Computed values

Task: estimate the rVV10 result for a sheet of ZrS2Br2 [C2/m] (2 layers).
Answer: energy of cleavage 0.3 J m⁻²

Task: estimate the r²SCAN result for P$_\text{Ge}$ (site 2 of 6) in monoclinic Ge$_{6}$Si$_{5}$C [Pm, #6] (1 out of 12).
Answer: substitution energy -0.1 eV